Calculations on CuNbV (space group P2₁/m, monoclinic) with DFT (r2SCAN) yield an elastic constant (C46) of 4.1 GPa.
Calculations on Cu₃Y (space group Pmmn, orthorhombic) with DFT (r2SCAN) yield a mean Bader charge (Y) of 1.69 e and a mean Bader charge (Cu) of -0.56 e.
With DFT (r2SCAN), we obtain for CoGa5 (space group I4/mcm) a volume of 15.6 Å³ per atom.
With DFT (r2SCAN), we obtain for MoTeO6 (space group R-3) a r2SCAN gap without the coupling of 1.99 eV.